Simulation summary

Fe3Rh in Pm-3m was studied in r2SCAN (remark: not the ground state), where its softest optical mode frequency at q = 0 (negative if unstable) equals 151.0 cm⁻¹.
Within r2SCAN, intermetallic Au2CuSn in R3m, rhombohedral (ε_biax = -1% in the (10-10) plane) (remark: doubtful) is found to have a strain-induced change in total energy of 1.079 meV per atom.
Experiment gives InN (F-43m) a band gap of 0.61 eV (zincblende, direct). InN in F-43m was studied in HSE12s, where its computed band gap equals 0.70 eV.
ScRuCo2C (scandium ruthenium cobalt carbide) in P4/mmm, tetragonal (ε_biax = +2% in the (001) plane, all other strains zero) was studied in TASK, where its density of states within about 0.2 eV of the Fermi energy equals 0.386 states/eV per atom, its spin polarization around the Fermi energy equals -15.94 % and its highest spin moment of any atom equals 1.143 μ_B.
Within HSE06, intermetallic BaMgPt2Zn in I-4m2, tetragonal is found to have a softest optical mode frequency at q = 0 (negative if unstable) of 77.90 cm⁻¹.
Within r2SCAN, Cd3GeN in Pm-3m, cubic (cell parameters taken from Mg3GeN) is found to have a density of states within about 0.2 eV of the Fermi energy of 0.368 states/eV per atom.
Within PBEsol, ScBa2O3F in P4/nmm, tetragonal (cell parameters taken from Ba2YO3F) is found to have an ε(0) of 58.0.
Within r2SCAN, intermetallic MoPt in P4/mmm, tetragonal is found to have a density of states within about 0.2 eV of the Fermi energy of 0.836 states/eV per atom and a mean Fermi speed of 4.651 10⁵ m/s.